r²SCAN gives the (011) surface plane of orthorhombic strontium erbium copper sulfide (SrErCuS₃) in #63 (outermost layer Cu, subsurface S, from the bulk band edges) (remark: 4f levels left out) an E_vac − E_CBM of 3.9 eV. r²SCAN predicts that the orthorhombic ordered Ga₀.₂₅Al₀.₇₅N(110) surface in #31 (outermost layer GaN, subsurface AlN, from the bulk band edges) has an E_vac − E_CBM of 2.0 eV.